Computed values

According to diffusion Monte Carlo on cohesion (with LDA's fixed nodes), pyrite-type MgF2 has a cohesive energy by diffusion Monte Carlo of 4.89 eV per atom. When MgF2 (P42/mnm) is measured, the cohesive energy is 4.91 eV per atom (heats of formation).
At the diffusion Monte Carlo on cohesion (with LDA's fixed nodes) level, Mg2Te3O8 in C2/c shows a cohesive energy by diffusion Monte Carlo of 4.02 eV per atom.
According to diffusion Monte Carlo on cohesion (with LDA's fixed nodes), GeAsSe in C2/m, monoclinic has a cohesive energy by diffusion Monte Carlo of 3.22 eV per atom.
According to diffusion Monte Carlo on cohesion (with LDA's fixed nodes), α-ZrNI in Pmmn has a cohesive energy by diffusion Monte Carlo of 5.697 eV per atom.